Calculated properties

rSCAN gives the FeGaAl (110) surface in I4mm (10.7 Å film) a max. atomic spin moment ms of 2.340 Bohr magnetons.
r2SCAN predicts that BaNb4O6 in P4/mmm has a length of lattice vector a of 4.192 angstrom, a length of lattice vector c of 8.213 angstrom, a ρ_calc of 6.962 g/cc, an average distance from each atom to its closest neighbor of 2.165 angstrom and a mean Nb–neighbor distance (4 nearest neighbors) of 2.099 angstrom. As measured, BaNb4O6 (P4/mmm) has a = 4.182, c = 8.213 Å (X-ray diffraction).
PBEsol gives Ta4Al2CN in P-3m1 an elastic tensor component C33 of 356.5 GPa, an elastic tensor component C44 of 159.8 GPa, a Hill-averaged Poisson ratio of 0.256, a polycrystalline longitudinal sound velocity of 5.617 km/s, a S-wave velocity of the polycrystalline material of 3.216 km/s and a Debye temperature from elastic constants of 443.0 K.
LDA gives the ZrIrPdAl (110) surface in F-43m (6.7 Å film) a theoretical band gap of 0.0 eV.
HSE06 predicts that the CsI2Br (001) surface in Pnma (14.5 Å film) has a specific surface energy of 0.1 J/m².
mBEEF predicts that the TiCoNiCu (110) surface in P4mm (4.2 Å film) (remark: doubtful) has a magnetization M of 0.2 Bohr magnetons per atom.
HSE06 predicts that the ordered PbSe0.8Te0.2 (100) surface in Immm (8.7 Å film) has a theoretical band gap of 1.3 eV.
r2SCAN gives MoCo8 in I4/mmm a magnetization M of 1.5 Bohr magnetons per atom.
PBEsol predicts that ordered ZnSiP0.5Sb1.5 in C2 has a B0 of 64 GPa.
SCAN+rVV10 predicts that the (110) surface of Mg3BN3 in P4/mmm (8.7 Å film) (remark: doubtful: it includes the strain energy of another functional's geometry) has a specific surface energy of 1.0 J/m².
HSE06 predicts that CaMg3Zn in P21/m has a theoretical band gap of 0.0 eV.
r2SCAN predicts that neutral V_Te (site 1 of 2) in ordered GeS0.25Se0.25Te0.5 in R3m (32-atom cell) has an average nearest-neighbor outward relaxation at the defect site of -0.215 angstrom and a largest displacement of a host atom of 0.570 angstrom.